Simulation summary

crystal, symmetry, theory, result
MnNiRuZn, P4mm, r2SCAN, ⟨ε2^inter⟩ (800–2500 nm) 37
CsRb3Cl4, Cmmm, r2SCAN+rVV10, n-type DOS effective mass 0.43 m₀; Nc at 300 K 7e+18 per cm³; E_CB2 − E_CB1 0.70 eV; hole mass 3.9 m₀; hole DOS effective mass 12 m₀; effective density of states at the valence band edge at 300 K 1e+21 per cm³
LiMnVF₆, P4₂nm, r2SCAN+U, band gap pressure coefficient -5.7 meV/GPa; theoretical bandgap volume deformation potential αV 0.43 eV; theoretical aV (lowest direct gap) 0.29 eV; log-log slope of magnetic moment versus volume 0.04; bulk modulus −V(∂P/∂V) 75.6 GPa
RbAuO, I4/mmm, r2SCAN, n-type DOS effective mass 1.0 m₀; Nc at 300 K 2.6e+19 per cm³; E_CB2 − E_CB1 0.77 eV; hole mass 6.8 m₀; hole DOS effective mass 8.0 m₀; effective density of states at the valence band edge at 300 K 5.7e+20 per cm³